[DFT (r2SCAN)] Y2AlSi2 (Immm), (001) plane strained biaxially by +0.5% (remark: without LO-TO splitting): top zone-centre optical mode = 358 cm⁻¹